Computed values

## Au (space group Fm-3m), Pb on Au's site at the coherent twin boundary on (111)
r²SCAN (VASP) results
net atomic charge of Pb from Bader analysis, site nearest the fault plane: 0.7 e
distance from Pb on the site closest to the fault plane to its nearest Au neighbor: 2.985 Å
Pb off-site displacement (site nearest the fault plane): 0.00 Å
QTAIM charge of Pb at a site remote from the fault: 0.7 e
d_min(Pb–Au) far from the fault: 2.979 Å
Pb off-site displacement (far from the fault plane): 0.00 Å